Computed values

Within ωB97M-V/SMD//B3LYP-D4, Int-1 in the solution-phase oxidation of the Al-N bond in the AlN model AlCl2(H2O)-NH2 by Br2 in water (3 further explicit waters, etchant at 1 mol/L, multistep oxidation; at this point: with the bond whole and no new group other than water on the metal) is found to have a Wiberg bond order (WBO) of the aluminum–nitrogen bond to the leaving group of 0.38, a partial charge on the central Al from IAO population analysis of 1.19 e and a partial charge on the leaving nitrogen from intrinsic atomic orbital analysis of -0.75 e.

Within ωB97M-V/SMD//B3LYP-D4, TS1 for Al–N cleavage by HF in the AlN cluster model Al(OH)$_2$(H$_2$O)-NH$_2$ in aqueous solution (3 further explicit waters, etchant at 1 mol/L, a path on which the metal first binds the new group; at this point: Al-F forms and H transfer) is found to have a Wiberg bond order (WBO) of the aluminum–nitrogen bond to the leaving group of 0.37, a partial charge on the central Al from IAO population analysis of 1.52 e, a partial charge on the leaving nitrogen from intrinsic atomic orbital analysis of -0.82 e and an Al-F WBO (bond being formed) of 0.14.